Computed values

[r2SCAN+rVV10] clean AlN(10-10), surface Al atom (bonded to 4 N, and to Ga of the adsorbate; 1.0 Å below the adsorbate-free surface's top heavy atom) beside reacted GaMe3 (split into CH3Ga (on Al and N) and 2 × CH3 (on Al)), areal coverage of 1.08 per square nanometer (remark: other products may be lower): minimum bond distance r_min(Al–N) = 1.82 angstrom, maximum bond distance r_max(Al–N) = 1.89 angstrom, surface–adsorbate Al–Ga bond length = 2.49 angstrom